{"compound": "Ba2InGa7", "space_group": "P-4m2, no. 115", "system": "Ba_Ga^0 (site 2 of 5), 30 atoms/cell", "method": "r2SCAN+SOC", "density of electronic states g(E) within roughly 0.4 eV on either side of the Fermi level [states/eV per atom]": 0.273}
{"compound": "RbWCl6", "space_group": "R-3m, no. 166", "system": "(11-20) surface plane, film thickness 14.2 Å", "method": "DFT-PBEsol", "workfunction [eV]": 5.17}
{"compound": "Mg3Ni2In2", "space_group": "R-3m, no. 166", "system": "(0001) surface plane, film thickness 13.9 Å", "method": "DFT-PBEsol", "surface energy [J/m²]": 0.98}
{"compound": "spinel manganese dioxide", "system": "(001) surface plane, film thickness 8.0 Å", "method": "DFT-HSE06", "remark": "not the ground state", "max. atomic spin moment ms [μ_B]": 2.772}
{"compound": "Ga8PAs6Sb", "space_group": "Pm, no. 6", "system": "V_As^0 (site 1 of 6), 32-atom supercell, referenced to the pure elements", "method": "SCAN+rVV10", "remark": "doubtful: it includes the strain energy of another functional's geometry", "E_form [eV]": 3.03}
{"compound": "Heusler Co2FeSi", "system": "Zr_Co, 1 out of 16", "method": "MACE-MPA-0 (machine-learned potential)", "substitution energy [eV]": 1.27}
{"compound": "La8P3NS3", "space_group": "R-3m, no. 166", "system": "As_P, 1 out of 6", "method": "DFT-HSE06", "remark": "doubtful: it includes the strain energy of another functional's geometry", "substitution energy [eV]": 0.16}
{"compound": "HfTi3C2N2", "space_group": "Pmmm", "method": "DFT-PBEsol", "density of electronic states g(E) within roughly 0.4 eV on either side of the Fermi level [states/eV per atom]": 0.297}
{"compound": "Hf3Cu4SiGe", "space_group": "P-6", "method": "DFT-PBEsol", "cell volume per atom [Å³ per atom]": 14.9}
{"compound": "Ba2CaPt7B2", "space_group": "C2/m, no. 12", "system": "Pt_Ba^0, 36-atom supercell, referenced to the pure elements", "method": "PET-MAD-S 1.6 (machine-learned potential)", "E_form [eV]": 2.64}
{"compound": "InGa3P3As", "space_group": "R3m, no. 160", "system": "V_Ga^0 (site 1 of 3), 32-atom supercell, referenced to the pure elements", "method": "r2SCAN+rVV10", "remark": "doubtful", "E_form [eV]": 2.52}
{"compound": "1T-platinum diselenide", "system": "Pb_Pt, 1 out of 9", "method": "HSE06+D3(BJ)", "remark": "doubtful: it includes the strain energy of another functional's geometry", "substitution energy [eV]": 1.79}
{"compound": "Zr8Al4CN3", "space_group": "P-3m1, no. 164", "system": "F_N (site 2 of 2), 1 out of 9", "method": "DFT-r2SCAN", "substitution energy [eV]": 1.00}
{"compound": "SrCuCo2F8", "space_group": "Cmmm, no. 65", "system": "(010) surface plane, film thickness 10.8 Å", "method": "PBEsol+U", "computed electronic band gap [eV]": 0.20}
{"compound": "Rh5Cu", "space_group": "C2/m, no. 12", "system": "(110) surface plane, film thickness 6.8 Å", "method": "DFT-r2SCAN", "average nearest-neighbor distance [Å]": 2.551, "geometric slab thickness excluding atomic radii [Å]": 5.422, "smallest interatomic separation [Å]": 2.527}
{"compound": "In4AlP4Sb", "space_group": "I-4m2, no. 119", "system": "(100) surface plane, film thickness 4.2 Å", "method": "DFT-r2SCAN", "conduction band minimum below the vacuum level [eV]": 3.52}
{"compound": "La2AgCu", "space_group": "Pmn2_1, no. 31", "system": "Au_Ag, 1 out of 8", "method": "MACE-MPA-0 (machine-learned potential)", "remark": "doubtful: it relaxed to a cell whose proportions differ from the given one's by over 8%", "substitution energy [eV]": -1.18}
{"compound": "Mg3Zn3S5Se", "space_group": "Cm, no. 8", "system": "Zn_Mg^0 (next to 4 S), 36-atom supercell, referenced to the pure elements", "method": "vdW-DF-cx", "remark": "doubtful: it includes the strain energy of another functional's geometry", "E_form [eV]": 1.38}
{"compound": "Pt3Cu4", "space_group": "I4/mmm, no. 139", "system": "(100) surface plane, film thickness 4.1 Å", "method": "DFT-PBEsol", "surface energy [J/m²]": 2.14}
{"compound": "La3ZnAl3Si2", "space_group": "P-62m", "method": "r2SCAN+SOC", "density of electronic states g(E) within roughly 0.2 eV on either side of the Fermi level [states/eV per atom]": 0.342}
{"compound": "Zr6GeBi2", "space_group": "P-62m", "method": "DFT-PBEsol", "bulk modulus B0 [GPa]": 116}
{"compound": "TaP (tantalum phosphide)", "space_group": "I4_1md, no. 109", "system": "Br_P, 1 out of 18", "method": "DFT-PBEsol", "remark": "doubtful", "substitution energy [eV]": 2.79}
{"compound": "Zr4GaSnC2", "space_group": "P-6m2, no. 187", "system": "(11-20) surface plane, film thickness 5.0 Å", "method": "DFT-PBEsol", "remark": "doubtful", "density of electronic states g(E) within roughly 0.2 eV on either side of the Fermi level [states/eV per atom]": 0.715}
{"compound": "Ge4Bi3InTe10", "space_group": "Pm, no. 6", "system": "Ge_Te^0 (site 10 of 10), 36-atom supercell, referenced to the pure elements", "method": "DFT (LDA)", "remark": "doubtful: it includes the strain energy of another functional's geometry", "E_form [eV]": 1.29}